Computed values

Task: estimate the PBEsol result for the band of the antisymmetric deformation of SiH3 bonded to Si (mixed with the antisymmetric deformation of SiH3 bonded to Ge; 2 modes per cell) at the reacting site after the step Si2H6(g) → SiH3* + SiH3* (at neighbouring atoms of two dimers in one row (bare Si and bare Ge)) on Si(001)-2×1 with all other surface sites capped by H (cell covering 2.4 square nanometres) (remark: the product may have lower forms).
Answer: intensity-weighted ⟨ν̃_harm⟩ 891 cm-1

Task: estimate the PBEsol result for the band of the torsion of OH bonded to Si (one mode per cell) at the reacting site after the step O-H* + Si(nPr)(OMe)3 → O-Si(nPr)(OMe)2* + MeOH on α-cristobalite SiO2(101) with a single-silanol density of 4.9 nm⁻² (cell covering 1.6 square nanometres) (remark: such values missed their lab check in r2SCAN+rVV10; the product may have lower forms).
Answer: band position (harmonic approximation) 904 cm-1